DFT results

- ordered Zr0.5Ti0.5O2 (001) surface in P21, film 10.1 angstroms in thickness: DFT-PBEsol surface energy 2.3 J/m2
- α-quartz SiO2, Ga atom occupying a Si lattice site (Ga_Si), 1 out of 9: DFT-PBEsol substitution energy 5.8 eV
- HoS in Fm-3m: revPBE net magnetic moment 1.7 μB/atom
- AlInAsP in Cm: r2SCAN+D3(BJ) (remark: doubtful: it includes the strain energy of another functional's geometry) energy of mixing from InAlAs2 and InAlP2 in the Cm structure 3.251 meV/atom